Within PBEsol on HSE06 geometries, a H interstitial adjacent to substitutional N on the O site in magnesium oxide (MgO) (charge +1, spin 1/2, about Cs symmetry, nucleus: Mg with 1 H at 1.94 Å, 5 O at 1.96 to 2.14 Å and 1 N at 2.29 Å, 2.29 Å from the atom with the most spin, mean of 2 alike) (remark: the isotropic part lacks core polarization) is found to have an A_iso(²⁵Mg) of 1.75 MHz and an anisotropic ²⁵Mg hyperfine coupling constant b (A∥ = a + 2b) of -0.43 MHz.
Within r²SCAN on HSE06 geometries, substitutional Mg on the Ga site adjacent to substitutional Ca on the Ga site in gallium nitride (GaN) (charge -1, spin 1/2, about Cs symmetry, nucleus: Mg with 4 N at 2.01 to 2.09 Å, part of the defect, 2.09 Å from the atom with the most spin) (remark: the isotropic part lacks core polarization) is found to have an A_iso(²⁵Mg) of 3.53 MHz and an anisotropic ²⁵Mg hyperfine coupling constant b (A∥ = a + 2b) of -0.28 MHz.